Simulation summary

Formula, Space group, Case, Functional, Remark, Result
LiAlSi2O6, C222, "neutral Al interstitial, 40-atom cell, from the pure elements", DFT (PBEsol), -, formation energy E_f 3.87 eV
tungsten titanium molybdenum silicide (W2TiMoSi4), #25, "neutral vacant Si site (next to 4 Mo, 6 Si and 2 W), supercell size: 32 atoms, reference: pure elements", HSE06 hybrid DFT, doubtful: it includes the strain energy of another functional's geometry, formation energy E_f 3.14 eV
tantalum selenide (TaSe2), #187, "Sn on the Se site (site 1 of 4), 1 out of 32", HSE06+D3(BJ), "doubtful: the cells may differ in a second way, such as a distortion that only some of them made, so their differences needn't come from the stated change", density of states within about 0.4 eV of the Fermi energy 0.369 states/eV per atom
intermetallic Y3Au2Zn (110) surface, #123, 12.6-Å-thick slab, r²SCAN+SOC, -, theoretical VBM–CBM gap 0.00 eV
gallium aluminum arsenide (Ga2Al5As7), #160, "neutral vacant As site (site 2 of 7), 42-atom host supercell", HSE06 hybrid DFT, -, theoretical largest energy gap near the Fermi level 0.737 eV; theoretical occupied-unoccupied gap 0.000 eV
niobium germanide (Nb10Ge7), #162, -, HSE12s, -, density of states within about 0.4 eV of the Fermi energy 0.422 states/eV per atom
V3C, Pnma, "(010) surface, 6.5 Å film", DFT (PBEsol), -, density of states within about 0.2 eV of the Fermi energy 0.933 states/eV per atom
gallium aluminum nitride (GaAl2N3), -, "(010)-oriented film, thickness ≈ 14 Å, indexed as {110} in the underlying cubic cell, In substituted for the outermost Al", HSEsol, -, VBM depth below vacuum 5.94 eV
yttrium tungsten nitride (YWN2), #62, "(001) surface, 5.2-Å-thick slab", rev-vdW-DF2, doubtful: it includes the strain energy of another functional's geometry, specific surface energy 2.83 J/m^2
intermetallic CaAu2GaAl, #129, -, r2SCAN meta-GGA, -, unit-cell parameter a 4.347 Å; lattice parameter c 10.67 Å; volumetric mass density 8.740 g/cc; mean distance to the closest neighbouring atom 2.705 Å; min. internuclear distance 2.525 Å
Pd12AuIn3, P4/mmm, -, r²SCAN+SOC, -, density of states within about 0.4 eV of the Fermi energy 0.748 states/eV per atom
intermetallic Nb2Pd9Bi, #123, "W on the Nb site, 1 out of 4", DFT (PBEsol), -, substitution energy 1.87 eV